Simulation summary

ordered Ba0.5Sr0.5Zn2 (Immm, No. 71) was studied in DFT-r2SCAN, where its mean Bader charge (Ba) equals 1.15 e, its mean Bader charge (Sr) equals 1.36 e and its mean Bader charge (Zn) equals -0.63 e.
Pt4Au5 (I4/mmm) was studied in DFT-r2SCAN, where its mean Bader charge (Pt) equals -0.05 e and its mean Bader charge (Au) equals 0.04 e.
C35H30BrFN4O4 (P1) was studied in r²SCAN+rVV10, where its mean Bader charge (C) equals 0.22 e, its mean Bader charge (H) equals 0.07 e, its mean Bader charge (O) equals -1.21 e, its mean Bader charge (N) equals -1.06 e, its mean Bader charge (Br) equals -0.08 e and its mean Bader charge (F) equals -0.66 e.
Ca2AgSi2 (C2/m, No. 12) was studied in DFT-r2SCAN, where its mean Bader charge (Ca) equals 1.37 e, its mean Bader charge (Ag) equals -0.66 e and its mean Bader charge (Si) equals -1.04 e.
Within DFT-r2SCAN, Sr2BiIn3O8 (R3m, No. 160) is found to have a mean Bader charge (Sr) of 1.59 e, a mean Bader charge (Bi) of 1.77 e, a mean Bader charge (In) of 1.92 e and a mean Bader charge (O) of -1.34 e.
Within DFT-r2SCAN, Sr2Ag3Zn2 (C2/m, No. 12) is found to have a mean Bader charge (Sr) of 1.32 e, a mean Bader charge (Ag) of -0.69 e and a mean Bader charge (Zn) of -0.29 e.
Within r²SCAN+rVV10, Ba2Bi (P4/nmm, No. 129) is found to have a mean Bader charge (Ba) of 1.02 e and a mean Bader charge (Bi) of -1.87 e.
ScMn6Ge6 (Immm, No. 71) was studied in DFT-r2SCAN, where its mean Bader charge (Sc) equals 1.54 e, its mean Bader charge (Mn) equals 0.25 e and its mean Bader charge (Ge) equals -0.51 e.
YW2Si2 (I4/mmm, No. 139) was studied in DFT-r2SCAN, where its mean Bader charge (Y) equals 1.67 e, its mean Bader charge (W) equals 0.09 e and its mean Bader charge (Si) equals -0.93 e.
Ti2Mn12P7 (P-6, No. 174) was studied in DFT-r2SCAN, where its mean Bader charge (Ti) equals 1.47 e, its mean Bader charge (Mn) equals 0.53 e and its mean Bader charge (P) equals -1.33 e.
Ba3In2Si3 (Cmcm, No. 63) was studied in DFT-r2SCAN, where its mean Bader charge (Ba) equals 1.18 e, its mean Bader charge (In) equals -0.01 e and its mean Bader charge (Si) equals -1.17 e.
Within DFT-r2SCAN, Hf2Zr3TiN6 (C2/m, No. 12) is found to have a mean Bader charge (Hf) of 2.15 e, a mean Bader charge (Zr) of 1.93 e, a mean Bader charge (Ti) of 1.74 e and a mean Bader charge (N) of -1.97 e.
LiNpClF4 (C2/m) was studied in r²SCAN+U, where its mean Bader charge (Li) equals 0.92 e, its mean Bader charge (Np) equals 2.76 e, its mean Bader charge (Cl) equals -0.65 e and its mean Bader charge (F) equals -0.76 e.
YMoF6 (R-3) was studied in r²SCAN+U, where its mean Bader charge (Y) equals 2.43 e, its mean Bader charge (Mo) equals 2.23 e and its mean Bader charge (F) equals -0.78 e.
ScMgCu4 (F-43m, No. 216) was studied in DFT-r2SCAN, where its mean Bader charge (Sc) equals 1.51 e, its mean Bader charge (Mg) equals 1.54 e and its mean Bader charge (Cu) equals -0.76 e.
MgZr6Sb2 (P-62m, No. 189) was studied in DFT-r2SCAN, where its mean Bader charge (Zr) equals 0.46 e and its mean Bader charge (Sb) equals -1.85 e.